First-principles data

a Pca2_1 Hf0.5Zr0.5O2(111) ferroelectric capacitor with Ir(111) electrodes under short-circuit boundary conditions (6 cation planes thick, ordered alloy, fcc Ir strained to fit the film, abrupt single-domain model, polarization counted from cubic fluorite, with 1/2 O removed for each outermost cation at its top interface, polarized toward the top interface, at the interface that the polarization points away from) was studied in r²SCAN+rVV10 (remark: not checked against measurements), where its areal density of contacts from the film's Zr to the electrode's Ir equals 13.3 per nm², its shortest length of contacts from the film's Zr to the electrode's Ir equals 3.04 Å and its mean length of contacts from the film's Zr to the electrode's Ir equals 3.39 Å.
a shorted capacitor of tetragonal (P42/nmc) ZrO2 (100) between O-ended IrO2(100) electrodes (8 cation planes thick, clamped to the polar phase's lattice, pseudocubic indices, fourfold axis in the plane along the polar phase's long axis, rutile IrO2 strained to fit the film, single domain, at the wider of its two interfaces) was studied in r²SCAN+rVV10 (remark: not checked against measurements; the film reconstructed here), where its areal density of contacts from the film's Zr to the electrode's Ir equals 15.0 per nm², its shortest length of contacts from the film's Zr to the electrode's Ir equals 2.76 Å and its mean length of contacts from the film's Zr to the electrode's Ir equals 3.39 Å.